Formula & System & Method & Remark & Quadrupole coupling C_Q of ¹⁷O [MHz] \\
\hline
low-density amorphous structure of InGaZnO$_{4}$ at 5.24 grams per cubic centimetre & O atom (bonded to 3 Ga; 3.76 Å from the defect) at an O vacancy holding one H (charge +1; as H on metal; the missing O was bonded to 1 Ga and 2 Zn; nearest metals Ga at 1.6 Å, Zn at 2.0 Å, Zn at 2.1 Å, Zn at 3.4 Å and Ga at 3.6 Å) & LAK on r²SCAN geometries & such values missed their lab check; a learned potential made the glass & 4.07 \\